DFT results

Formula; Space group; Method; Formation energy [eV per atom]
Gd8Fe7O24; #2; r2SCAN meta-GGA; -2.72
Pb2ZnTeF4; #31; r2SCAN meta-GGA; -2.03
CuZn2GaTe4; I-42m; r2SCAN+rVV10; -0.42
Yb3Ni7B2; #194; r2SCAN meta-GGA; -0.44
NaZr3Nb6N6S6; #162; r2SCAN meta-GGA; -1.51
CsNi2GeO3(AsO4); #148; r2SCAN+U+rVV10; -1.64
ZnBe(CN2)2; #24; r2SCAN meta-GGA; -0.35
MoTe2OF5; #2; r2SCAN+rVV10; -2.03